DFT results

We ran r2SCAN meta-GGA on Nb3Se4 [No. 176] and found that its root mean square Fermi velocity is 2.16 10⁵ m/s, its plasma frequency for light polarized along a is 0.54 eV, its ωp,b is 0.54 eV and its plasma frequency ωp along c is 2.80 eV.

We ran r²SCAN+rVV10 on Sb5Se5S2 [No. 12] and found that its net spin moment is 0.0 μB/atom.

When zinc-blende GeC [No. 216] is calculated with Boltzmann equation in r²SCAN, the ratio of maximum to minimum directional lattice thermal conductivity at 300 K from the Boltzmann transport equation with the r2SCAN functional is 1.00, the r2SCAN BTE phonon thermal conductivity κph in the direction of poorest heat conduction at 300 K is 286.39 W/(m·K), the mean phonon Γ/ω (r2SCAN, 300 K) is 0.1 % and the orientation-averaged phonon thermal conductivity at 300 K from r²SCAN Boltzmann transport calculations is 286.39 W/(m·K).

We ran r²SCAN0 on cubic BaSnO3 and found that its net spin moment is 0.0 μB/atom.

We ran r2SCAN meta-GGA on the (101) surface of tau-MnAl [P4/mmm] and found that its workfunction is 4.7 eV.

We ran r2SCAN meta-GGA on a CaAs2O6(2-1-12) slab [No. 162] and found that its E_surf is 1.0 J/m².

When Sc2V3O8 [No. 36] is calculated with r2SCAN meta-GGA (remark: the magnetic order is undecided), the net spin moment is 0.4 μB/atom.

We ran G0W0@r²SCAN (with r²SCAN's spin-orbit coupling added) on YAgTe2 [No. 113] (gap: G0W0, wavelength: 589, thickness: 500) and found that its computed SOC-corrected band gap is 1.67 eV and its computed direct–fundamental bandgap difference ΔEg with spin-orbit coupling (SOC) is 0.03 eV.

We ran G0W0@r²SCAN on KNbSI4 [No. 5] and found that its onset energy of fast electron-initiated impact ionization (G0W0) is 6.17 eV, its hot-electron lifetime 15 eV above the conduction band edge (G0W0) is 0.78 fs and its one-shot GW band gap adopted for the impact-ionization rate calculation is 2.45 eV.

When the (15-2) surface of V5C2 [C2/m] is calculated with r2SCAN meta-GGA, the workfunction is 4.0 eV.

We ran Boltzmann equation in r²SCAN on ZnGa4As4S [No. 160] and found that its ratio of coherence conductivity κc to total lattice thermal conductivity κL at 300 K (BTE with the r2SCAN functional) is 1.00 %, its ratio of maximum to minimum directional lattice thermal conductivity at 300 K from the Boltzmann transport equation with the r2SCAN functional is 1.31, its lattice thermal conductivity along the least conductive direction at 300 K (r2SCAN) is 17.0 W/(m·K), its mean relative phonon linewidth at 300 K (BTE, r2SCAN) is 1.00 % and its orientation-averaged phonon thermal conductivity at 300 K from r²SCAN Boltzmann transport calculations is 20.48 W/(m·K).

We ran Ziman's formula (on r²SCAN's electron-phonon coupling, with PBEsol's spin-orbit correction) on KPtAg [No. 74] and found that its r2SCAN phonon-limited temperature coefficient of resistivity α at 300 K with any correction for spin-orbit coupling is 0.342 % per K.

We ran r2SCAN meta-GGA on Ni3Pt2B2 [C2/c] and found that its mean interband contribution to Im ε between 800 and 2500 nm is 56.1, its mean absorption cross section per unit volume of a small sphere in water at wavelengths from 700 to 1350 nm is 4.3 μm² per μm³ and its mean absorption cross section per unit volume of a small sphere in water at wavelengths from 400 to 700 nm is 17.5 μm² per μm³.

We ran HSE06 hybrid DFT on AgHg2BSe4 [No. 82] and found that its computed band gap Eg is 0.7 eV.

When TiMo(PO4)3 [No. 9] is calculated with r2SCAN meta-GGA, the maximum local magnetic moment is 0.50 Bohr magnetons, the net magnetization is 0.05 T and the FM stabilisation energy against the most favourable competing order is 1 meV per magnetic atom.

When orthorhombic Ba2SiO4 (temperature: 300) is calculated with HSE06 hybrid DFT, the κL along c at 300 K (HSE06, phonon BTE) is 0.80 W/(m·K).

When CsGaS2-mC16 (temperature: 300) is calculated with Boltzmann equation in the hybrid HSE06, the average lattice thermal conductivity at 300 K from the Boltzmann transport equation (HSE06) is 1.25 W/(m·K), the HSE06 Boltzmann-transport lattice thermal conductivity κl along the poorest-conducting direction at 300 K is 0.29 W/(m·K), the anisotropy factor κ_lat(max)/κ_lat(min) at T = 300 K from the BTE with the HSE06 hybrid functional is 11.14, the mean ratio of phonon linewidth to phonon frequency at 300 K from the Boltzmann equation with HSE06 force constants is 7.49 % and the ratio of coherences' conductivity κC to total lattice thermal conductivity at 300 K (Boltzmann equation, HSE06) is 8.39 %.

When CuIn2AsTe2 [No. 9] (temperature: 300) is calculated with r²SCAN+rVV10, the LTC in the direction of easiest heat flow at 300 K from the phonon Boltzmann equation at the r2SCAN level is 6.97 W/(m·K), the r2SCAN-BTE orientationally averaged lattice thermal conductivity at 300 K in the isotopically pure limit is 6.64 W/(m·K), the τ_4ph⁻¹/τ_tot⁻¹ for heat-carrying modes (r2SCAN-BTE, T = 300 K) is 15.6 %, the cutoff MFP giving half of the total lattice thermal conductivity at 300 K by the BTE with the r2SCAN meta-GGA is 154.9 nm, the r2SCAN phonon thermal conductivity in the a direction at 300 K from Boltzmann transport theory is 6.83 W/(m·K) and the phonon thermal conductivity along b at 300 K from r²SCAN Boltzmann transport calculations is 6.04 W/(m·K).

When YCu3Te3 [No. 148] is calculated with r2SCAN meta-GGA, the rigidity modulus is 15 GPa and the elastic modulus is 42 GPa.

We ran r2SCAN meta-GGA on an YMn4Ga4Al4(101) slab [No. 139] and found that its E_surf is 1.4 J/m².

When Au2SbS2 [C2/m] is calculated with HSE06 hybrid DFT, the computed band gap Eg is 1.5 eV.

We ran r2SCAN meta-GGA on a Mg2AuInS4(010) slab [No. 8] (remark: perhaps lowered by a distortion) and found that its E_surf is 0.4 J/m².

We ran r2SCAN meta-GGA on CaTiGeO5 [No. 15] and found that its r2SCAN phonon thermal conductivity in the a direction at 300 K from Boltzmann transport theory is 2.74 W/(m·K), its phonon thermal conductivity along b at 300 K from r²SCAN Boltzmann transport calculations is 2.10 W/(m·K), its κL along c at 300 K (r2SCAN-BTE) is 2.88 W/(m·K), its cutoff MFP giving half of the total lattice thermal conductivity at 300 K by the BTE with the r2SCAN meta-GGA is 2.2 nm, its r2SCAN-BTE orientationally averaged lattice thermal conductivity at 300 K in the isotopically pure limit is 2.60 W/(m·K) and its τ_4ph⁻¹/τ_tot⁻¹ for heat-carrying modes (r2SCAN-BTE, T = 300 K) is 11.9 %.

We ran r2SCAN meta-GGA on Ba3Si2B6O16 [No. 2] and found that its ΔHf is -3.0 eV/atom.